MACE-MPA-0 (machine-learned potential) run on ThGeO4 [I4_1/amd] finished: elastic constant C44 = 50.05 GPa, Poisson's ratio (Hill average) = 0.337, longitudinal speed of sound in a polycrystal = 5.638 km/s, transverse speed of sound in a polycrystal = 2.798 km/s, elastic Debye temperature = 382.1 K
PET-OMat-S (machine-learned potential) run on Cd4Hg2Se5S [P3m1] finished: elastic constant C44 = 13.30 GPa, highest zone-centre vibration of the computed cell = 254.8 cm⁻¹, energy of mixing from Cd2HgS3 and Cd2HgSe3 in the P3m1 structure = 0.043 meV/atom, Poisson's ratio (Hill average) = 0.345, longitudinal speed of sound in a polycrystal = 3.295 km/s, transverse speed of sound in a polycrystal = 1.601 km/s
PET-MAD-S 1.6 (machine-learned potential) run on WMo2N3 [P-6m2] finished: elastic constant C44 = 70.17 GPa
PET-MAD-S 1.6 (machine-learned potential) run on Ga6N5As [P3m1] finished: elastic constant C44 = 70.27 GPa, Poisson's ratio (Hill average) = 0.290
PBE run on InAlO3 [R32] finished: elastic constant C44 = 74.67 GPa, highest zone-centre vibration of the computed cell = 649.2 cm⁻¹, Poisson's ratio (Hill average) = 0.305, longitudinal speed of sound in a polycrystal = 7.176 km/s, transverse speed of sound in a polycrystal = 3.803 km/s, elastic Debye temperature = 570.8 K
PBEsol run on NiCu2Al [F-43m] finished: elastic constant C44 = 125.2 GPa, Poisson's ratio (Hill average) = 0.388
PET-MAD-S 1.6 (machine-learned potential) run on Ge2SnN4 [I-42d] finished: elastic constant C44 = 128.8 GPa, highest zone-centre vibration of the computed cell = 821.0 cm⁻¹, Poisson's ratio (Hill average) = 0.291, Vickers hardness (empirical estimate) = 12.49 GPa, longitudinal speed of sound in a polycrystal = 6.782 km/s, transverse speed of sound in a polycrystal = 3.683 km/s
PET-OMat-S (machine-learned potential) run on Pt3Te3SeS2 [R3] finished: elastic constant C44 = 30.83 GPa, highest zone-centre vibration of the computed cell = 254.3 cm⁻¹, Poisson's ratio (Hill average) = 0.223, longitudinal speed of sound in a polycrystal = 3.223 km/s, transverse speed of sound in a polycrystal = 1.925 km/s, elastic Debye temperature = 224.4 K